RPBE-D3(0) on r²SCAN+rVV10 geometries predicts that one H2 molecule on free-standing graphene with a single C vacancy (remark: r2SCAN+rVV10 missed its lab check on the few such cases measured; one such state, which may not be the lowest) has an energy relative to the free gas (dissociated and chemisorbed) of -2.92 eV.
r²SCAN+rVV10 predicts that one CO molecule on free-standing monolayer h-BN with a ten-atom hole (two fused rings) whose 8 rim atoms each carry one H (the relaxed defect's two sides differ, and one is called the upper) (remark: r2SCAN+rVV10 missed its lab check on the few such cases measured) has a transition-state energy E_TS for crossing the membrane, relative to the free gas of 0.168 eV, an adsorption energy (in its physisorption well on the upper side, negative if bound) of -0.140 eV and a barrier to pass through the sheet from its physisorption well on the upper side of 0.31 eV.